Simulation summary

According to r²SCAN+rVV10, a lone Pd atom on free-standing defective graphene with a two-atom vacancy (remark: not checked against measurements; leaving the opening costs more) has a barrier to pass through the sheet from where it lands of 0.13 eV.
At the rev-vdW-DF2 on r²SCAN+rVV10 geometries level, a lone Ir atom on free-standing graphene with a single C vacancy, strained by +2% biaxially (remark: not checked against measurements; the saddle is unconfirmed; leaving the opening costs more) shows a barrier to pass through the sheet from where it lands of 2.58 eV.
At the r²SCAN+rVV10 on rev-vdW-DF2 geometries level, one V atom on a free-standing pristine NbS<sub>2</sub> monolayer with the trigonal prismatic 1H structure (remark: not checked against measurements; noisy, as this method makes the sheet falsely magnetic) shows a barrier to pass through the sheet from where it lands of 3.00 eV.
At the rev-vdW-DF2 on r²SCAN+rVV10 geometries level, one Ti atom on a free-standing pristine WS<sub>2</sub> monolayer with the trigonal prismatic 1H structure (remark: not checked against measurements; a trap on the path costs more to leave; assumes that the spin changes freely) shows a barrier to pass through the sheet from where it lands of 2.82 eV.
At the RPBE on r²SCAN+rVV10 geometries level, one Na atom on free-standing monolayer h-BN with a divacancy (remark: not checked against measurements; leaving the opening costs more) shows a barrier to pass through the sheet from where it lands of 2.16 eV.
According to HSE06+rVV10 on r²SCAN+rVV10 geometries, single Cu atom on freestanding pristine monolayer 1T-SnS<sub>2</sub> (remark: not checked against measurements) has a barrier to pass through the sheet from where it lands of 2.10 eV.
At the r²SCAN+rVV10 level, Sn single atom on a free-standing 1H-WSe<sub>2</sub> monolayer with a single O-for-Se substitution in the top Se layer (remark: not checked against measurements; assumes that the spin changes freely) shows a barrier to pass through the sheet from where it lands (from above) of 4.96 eV and a barrier to pass through the sheet from where it lands (from below) of 4.73 eV.
At the rev-vdW-DF2 level, single Sc atom on freestanding 1H-phase NbS<sub>2</sub> monolayer with two S vacancies on opposite faces at nearest sites (remark: not checked against measurements; a trap on the path costs more to leave) shows a barrier to pass through the sheet from where it lands of 1.79 eV.
At the rev-vdW-DF2 on r²SCAN+rVV10 geometries level, single Cr atom on freestanding 1H-phase WS<sub>2</sub> monolayer with two S vacancies on opposite faces at nearest sites (remark: not checked against measurements; assumes that the spin changes freely) shows a barrier to pass through the sheet from where it lands of 2.88 eV.
According to r²SCAN+rVV10, one Sb atom on free-standing monolayer h-BN with a single B vacancy (remark: not checked against measurements; the top is a crossing of two electronic states; leaving the opening costs more) has a barrier to pass through the sheet from where it lands of 6.55 eV.
According to HSE06-D3(BJ) on r²SCAN+rVV10 geometries, one F atom on free-standing pristine monolayer h-BN (remark: r2SCAN+rVV10 missed the one such barrier measured; bonds of the sheet break open; the atom probably desorbs more easily than it passes; partly strain, at r2SCAN+rVV10's lattice constant) has a barrier to pass through the sheet from where it lands of 5.20 eV.
According to RPBE on r²SCAN+rVV10 geometries, single Rh atom on S-deficient freestanding monolayer 1T-SnS<sub>2</sub>, one S atom removed from the top surface (remark: not checked against measurements; a trap on the path costs more to leave; from below, a trap on the path costs more to leave) has a barrier to pass through the sheet from where it lands (from above) of 1.55 eV and a barrier to pass through the sheet from where it lands (from below) of 1.42 eV.
At the r²SCAN+rVV10 level, single V atom on S-deficient freestanding monolayer 1T-HfS<sub>2</sub>, one S atom removed from the top surface (remark: not checked against measurements; assumes that the spin changes freely) shows a barrier to pass through the sheet from where it lands (from above) of 1.94 eV and a barrier to pass through the sheet from where it lands (from below) of 2.22 eV.
According to rev-vdW-DF2 on r²SCAN+rVV10 geometries, Mn single atom on defective free-standing 1H-WSe<sub>2</sub> monolayer with a four-atom vacancy (1 W + 3 neighbouring Se) cut from the upper side (remark: not checked against measurements; leaving the opening costs more) has a barrier to pass through the sheet from where it lands (from above) of 0.14 eV and a barrier to pass through the sheet from where it lands (from below) of 0.01 eV.
According to RPBE on r²SCAN+rVV10 geometries, Pb adatom on a free-standing 1H-MoS<sub>2</sub> monolayer with a nearest-neighbour S divacancy in the top layer (remark: not checked against measurements; assumes that the spin changes freely) has a barrier to pass through the sheet from where it lands (from above) of 6.24 eV and a barrier to pass through the sheet from where it lands (from below) of 4.99 eV.
According to RPBE on r²SCAN+rVV10 geometries, single W atom on freestanding 1H-MoS<sub>2</sub> monolayer with one S vacancy in the top S layer (remark: not checked against measurements; from below, a trap on the path costs more to leave; assumes that the spin changes freely) has a barrier to pass through the sheet from where it lands (from above) of 3.22 eV and a barrier to pass through the sheet from where it lands (from below) of 2.80 eV.